Computed values

formula & case & functional & remark & perpendicular distance from the mid-plane of the sheet [Å] \\
\hline
single Al atom on freestanding pristine graphene & as adsorbed & r2SCAN+rVV10 & this method missed its lab check & 2.08 \\